S substituting for Al at the coincidence interface of IrAl(110) with Ta-terminated WC-type TaN(0001) (substituting for Al 1.2 Å from the interface plane, one solute atom per 1.14 nm², matched at 9:16 surface cells, rotated by 5.9°, TaN strained by -0.4% and -4.2%) was studied in r²SCAN (remark: not checked against measurements; an idealized interface, with no sites tried inside the TaN), where its segregation energy from a substitutional site in bulk IrAl (negative if bound) equals -2.00 eV.